r²SCAN+U gives triclinic Mn2 O4 V1 (space group P1) a calculated band-gap energy of 0.28 eV.